1. bare NiAl(110), ordered monolayer of the thiol C8H18S (R-SH → RS* + ½ H2, R = octyl), 4.33 molecules per nm², 1 per cell: rev-vdW-DF2 number of gauche defects in the tails 0 per cell, mean number of surface anchoring bonds 2 per molecule, bond distance between the adsorbate S and the surface Ni 2.27 Å, bond distance between the adsorbate S and the surface Al 2.36 Å
2. clean RuAl(110) surface, ordered monolayer of the carboxylic acid C12H22O2 (R-COOH → RCOO* + ½ H2, R = undec-10-enyl), 5.32 molecules per nm², 2 per cell: rev-vdW-DF2 (remark: r2SCAN+rVV10's magnetism here may be an artefact) number of gauche defects in the tails 0 per cell, mean number of surface anchoring bonds 2 per molecule, average length of the bonds between the molecule's oxygen and surface aluminum 1.90 Å, average length of the bonds between the molecule's oxygen and surface ruthenium 2.13 Å